Computed values

Calculations on the band of the bend of CH bonded to two C and Hf (mixed with the Si-O stretch of OH bonded to Si; the 5th highest in wavenumber of 6 such; 5 modes per cell) at the reacting site after the step O-H* + HfCp2Cl2 → O-Hf(C5H5)2Cl* + HCl on Q³ α-cristobalite SiO2(101) surface (4.9 SiOH nm⁻²) (1.6 nm² per periodic cell) with PBEsol (remark: not checked against measurements; the product may have lower forms) yield an absolute IR intensity A per cell (E-field perpendicular to the surface) of 13 km/mol.